Simulation summary

* Tl2SnI4 (Cmmm): r2SCAN+rVV10 electrons per atom (filled shells, I 5p) 5.2, band centre from the valence band top (filled shells, I 5p) -2.01 eV
* rhombohedral Mg₂La₄Ca (R-3m, rhombohedral): r²SCAN electrons per atom (filled shells, La 5d) 2.5, band centre from the Fermi level (filled shells, La 5d) -0.90 eV, electrons per atom (filled shells, La 4f) 0.1, band centre from the Fermi level (filled shells, La 4f) -0.56 eV
* ZrBi (Cmcm): r²SCAN electrons per atom (filled shells, Zr 4d) 3.1, band centre from the Fermi level (filled shells, Zr 4d) -1.58 eV, electrons per atom (filled shells, Bi 6s) 1.7, band centre from the Fermi level (filled shells, Bi 6s) -11.05 eV, electrons per atom (filled shells, Bi 6p) 3.5, band centre from the Fermi level (filled shells, Bi 6p) -2.78 eV
* trigonal Zn₂LaBaGe₂ (P-3m1, trigonal): r²SCAN electrons per atom (filled shells, Zn 3d) 9.9, band centre from the Fermi level (filled shells, Zn 3d) -7.54 eV, electrons per atom (filled shells, Ge 4s) 1.6, band centre from the Fermi level (filled shells, Ge 4s) -8.48 eV, electrons per atom (filled shells, Ge 4p) 3.8, band centre from the Fermi level (filled shells, Ge 4p) -2.16 eV
* trigonal LaSiBO₅ (P3₁, trigonal): r²SCAN electrons per atom (filled shells, B 2p) 1.0, band centre from the valence band top (filled shells, B 2p) -5.98 eV, electrons per atom (filled shells, O 2p) 5.0, band centre from the valence band top (filled shells, O 2p) -2.88 eV
* hexagonal GaNiV (P-62m, hexagonal): r²SCAN electrons per atom (filled shells, V 3d) 3.9, band centre from the Fermi level (filled shells, V 3d) -1.95 eV, electrons per atom (filled shells, Ni 3d) 8.8, band centre from the Fermi level (filled shells, Ni 3d) -2.42 eV, electrons per atom (filled shells, Ga 4s) 1.2, band centre from the Fermi level (filled shells, Ga 4s) -7.57 eV
* FeCo2 (P4/mmm): r²SCAN electrons per atom (filled shells, Fe 3d) 6.7, band centre from the Fermi level (filled shells, Fe 3d) -3.36 eV, electrons per atom (filled shells, Co 3d) 7.7, band centre from the Fermi level (filled shells, Co 3d) -3.05 eV
* triclinic C₇H₁₁O₁₅S₂Sc₃ (P-1, triclinic): r2SCAN+rVV10 electrons per atom (filled shells, Sc 3d) 1.1, band centre from the valence band top (filled shells, Sc 3d) -2.73 eV, electrons per atom (filled shells, H 1s) 0.4, band centre from the valence band top (filled shells, H 1s) -5.44 eV, electrons per atom (filled shells, C 2p) 2.7, band centre from the valence band top (filled shells, C 2p) -4.42 eV